Simulation summary

Crystal & Symmetry & Theory & Real part of the relative permittivity at 633 nm & Im(ε) at 633 nm \\
\hline
TaW2Mo & No. 47 & r2SCAN & -2.2 & 23 \\